Simulation summary

formula; case; method; remark; mean length of the stretching bonds [Å]; Cartesian force constant between the bond's two atoms (along the bond) [eV/Å²]
α-cristobalite SiO2(101) with 4.9 single silanols per nm²; band of the Si-O stretch of OH bonded to Hf and Si (one mode per cell) at the reacting site after the step O-HfCl3* + NH3 → O-HfCl2(NH2)* + HCl (earlier: HfCl4 binds at O-H and loses Cl as HCl), 1.6 nm² cell; r2SCAN+rVV10; the product may have lower forms; 1.672; 19.2